* monoclinic calcium vanadium oxide (CaV4O8) [Cm]: r²SCAN+U ΔH_f -2.60 eV atom⁻¹
* rhombohedral calcium hafnium oxide [R-3]: DFT-r2SCAN ΔH_f -3.65 eV atom⁻¹ [measured: CaHfO3 (Pnma): formation enthalpy = -433 kcal/mol (298 K)]
* monoclinic GeNa2O24P6Sb2Sr [C2/c]: DFT-r2SCAN ΔH_f -2.27 eV atom⁻¹
* RbMo26Bi4 [P4/mmm]: DFT-r2SCAN ΔH_f 0.04 eV atom⁻¹
* C14 Laves phase MgZn2: DFT-PBEsol ΔH_f -0.15 eV atom⁻¹ [measured: formation enthalpy = -32.7 kJ/mol (MgZn2 type (C14), 298 K)]
* Dy5Lu3Ru2Sn2 [F-43m]: DFT-r2SCAN ΔH_f -0.51 eV atom⁻¹
* Y8HfN8F2 [R3m]: r²SCAN+rVV10 ΔH_f -2.34 eV atom⁻¹
* cubic ordered Hf0.25Zr0.75C [Pm-3m]: DFT-r2SCAN ΔH_f -1.02 eV atom⁻¹
* Sm2O2(CO3) [Pbcn]: DFT-r2SCAN ΔH_f -3.01 eV atom⁻¹
* rhombohedral Al4B12Co26LaLiNi14 [R3m]: DFT-r2SCAN ΔH_f -0.23 eV atom⁻¹
* rhombohedral Ba3OSi [R-3c]: r²SCAN+rVV10 ΔH_f -1.44 eV atom⁻¹
* alpha-nickel sulphide [P6_3/mmc]: DFT-r2SCAN ΔH_f -0.49 eV atom⁻¹ [measured: formation enthalpy = -92.8 kJ/mol (NiAs type, 298 K)]
* cubic Mg-Cu-Zn compound MgCu3Zn3 [I-43m]: DFT-r2SCAN ΔH_f -0.04 eV atom⁻¹
* tetragonal bismuth oxytelluride [I4/mmm]: DFT-HSE06 ΔH_f -0.82 eV atom⁻¹
* tetragonal germanium(II) sulfide [I4_1/acd]: r²SCAN+rVV10 ΔH_f -0.23 eV atom⁻¹ [measured: GeS (Pnma): formation enthalpy = -69 kJ/mol (298 K)]
* trigonal B12C12Li11 [P-31m]: DFT-r2SCAN ΔH_f -0.40 eV atom⁻¹